First-principles data

Task: estimate the ωB97M-V//ωB97X-D3(BJ) result for gaseous VCl3(NHtBu)⁻ (anion of: (tert-butylamido)trichlorovanadium).
Answer: 2S+1 (ground state) 3